Simulation summary

We ran r²SCAN on CoAgAl3 in P3m1 and found that its lattice parameter along the a axis is 4.139 angstrom and its lattice parameter c is 5.126 angstrom.
When TaNb2WS8 in R3m is calculated with r2SCAN+D3(BJ), the lattice parameter along the a axis is 3.289 angstrom and the lattice parameter c is 72.83 angstrom.